Simulation summary

YbGa₄ (space group C2/m, monoclinic) by r²SCAN (remark: without LO-TO splitting) → highest Γ-point phonon frequency 260 cm-1
BaAg2SiTeSe3 (space group P1) by r²SCAN+rVV10 (remark: without LO-TO splitting) → highest Γ-point phonon frequency 413 cm-1
Ba₂Pd(PO₄)₂ (space group C2/m, monoclinic) by r²SCAN (remark: without LO-TO splitting) → highest Γ-point phonon frequency 1128 cm-1
C₈H₁₀O₈P₂U (space group P2₁/c, monoclinic) by r²SCAN+rVV10 (remark: without LO-TO splitting) → highest Γ-point phonon frequency 3173 cm-1